Q: What does PW91 give for AlB2N3 [Cm, No. 8] ([010], [100] shear strain component = +3.6%)?
A: The theoretical Eg is 2.5 eV.

Task: estimate the revPBE result for a two-dimensional crystal of WSSe.
Answer: lowest zone-center optical phonon frequency (negative if imaginary) 195.2 cm^-1

Q: What does GW (G₀W₀@PBE) give for cubic perovskite cesium lead bromide (under 4.5 GPa)?
A: The theoretical lowest direct band-gap energy E_dir is 1.579 eV.

Q: What does TPSS give for a two-dimensional crystal of NiCl2 (nickel chloride)?
A: The ionisation energy is 6.8 eV.

Q: What does LDA give for hexagonal zinc selenide?
A: The theoretical Eg is 1.1 eV.
Experiment gives ZnSe (P63mc) a band gap of 2.83 eV (wurtzite, 300 K, direct).

Task: estimate the r2SCAN result for YIn2AlO6 [R3, No. 146] (uniaxial strain ∥ [0001]: -0.8%).
Answer: cell volume per atom 12 Å3/atom

Q: What does PBEsol give for Na2MgZnAs2 [P-4m2, No. 115] ((001) biaxial strain, ε = +2%)?
A: The theoretical lowest direct band-gap energy E_dir is 0.483 eV.

Task: estimate the WC result for Sr2ZrTiO6 [Pmm2, No. 25] (under 2 GPa).
Answer: conduction-band effective mass 1.48 m_e

Q: What does PBE give for Pb3Zn3Sb2WO14 [P321]?
A: The theoretical Eg is 2.4 eV.

Q: What does PBEsol give for NbWCo4 [F-43m, No. 216] (+3% axial strain along [001] at fixed cross-section) (remark: doubtful)?
A: The net magnetization is 0.2 μB/atom.

Q: What does PBE+D3(BJ) give for PbSiP2 [R3m]?
A: The cell volume per atom is 25 Å3/atom.

Q: What does PET-MAD-S 1.6 (machine-learned potential) give for Ag2CuAl2 [Immm, No. 71] ((001) biaxial strain, ε = +1%)?
A: The cell volume per atom is 16 Å3/atom.

Task: estimate the PBEsol result for SnGeSi2O8 [Pm, No. 6] ((001) plane strained biaxially by +2%, remaining dimensions unchanged).
Answer: ⟨σ∥⟩ (tension positive) 10.71 GPa

Task: estimate the PBE result for CdHgO2 [P4/mmm, No. 123] ((001) biaxial strain, ε = +0.8%).
Answer: ε⊥ (normal to the (001) plane) -1.086 %

Q: What does PBE give for TaNbCo6 [P4/mmm] (+0.8% uniaxial strain along [001])?
A: The a is 3.622 Å, the cell parameter along the c axis is 7.321 Å, the mass density is 10.85 g/cm^3, the average nearest-neighbor distance is 2.561 Å, the distance from niobium to the closest atom in its first coordination shell is 2.561 Å and the longest center-to-vertex distance in the Nb coordination polyhedron is 2.573 Å.

Task: estimate the HSE06@PBE result for HfSiC2 [P3m1, No. 156] (+2% axial strain along [0001] at fixed cross-section).
Answer: theoretical Eg 1.8 eV